Calculated properties

TlSe-type InGaTe2, Sn_Te defect, on 1 of 16 sublattice sites by LDA (remark: doubtful: it includes the strain energy of another functional's geometry) -> substitution energy 1.09 eV
2H-WSe2 in P63/mmc, C substituting for Se, 1 in 16 by vdW-DF-C09 (remark: doubtful: it includes the strain energy of another functional's geometry) -> substitution energy 2.93 eV
Hf12TiAl3 in P4/mmm, In_Al defect (site 1 of 2), on 1 of 6 sublattice sites by r²SCAN -> lattice constant a 4.356 Å, lattice constant c 17.40 Å, mean distance from the doped site to its 12 nearest neighbours 3.099 Å, change in volume per atom 0.807 %
InAlSe2 in Pnma by HSE06 (remark: doubtful: it includes the strain energy of another functional's geometry) -> formation energy -0.72 eV/atom
Sc4SnBiN2 in P-6m2 by LDA -> density of states within about 0.4 eV of the Fermi level 0.446 states/eV per atom
Sc2I3 in C2/m by r2SCAN+D3(BJ) -> lattice constant a 18.32 Å, lattice constant b 3.859 Å, lattice constant c 10.42 Å
Cd2HgSe2Te in Cm, (010)-oriented surface, film thickness 8.8 Å by GGA-PBEsol -> surface energy 0.25 J/m2
Zr2TiMoSe8 in C2/m, ultrathin sheet, 1-layer-thick film by LDA (remark: doubtful: it includes the strain energy of another functional's geometry) -> formation energy -0.95 eV/atom
In3Ga4AsSb6 in P1, neutral As_Ga defect (site 1 of 4), 28-site supercell by r²SCAN -> mean outward shift of the defect site's first shell of neighbours 0.095 Å, largest shift of a host atom 0.169 Å
Ti5Mn3In in Imm2 by MACE-MPA-0 (machine-learned potential) -> formation energy -0.17 eV/atom
SnGeSeTe in P3m1, neutral Ge-on-Te antisite (site 2 of 3), 48-atom cell, from the pure elements by HSE06 (remark: doubtful: it includes the strain energy of another functional's geometry) -> formation energy 1.90 eV
AlB3PAs3 in Pm, neutral As_P defect, 32-site supercell by GFN1-xTB (tight binding) -> density of states within about 0.4 eV of the Fermi level 0.011 states/eV per atom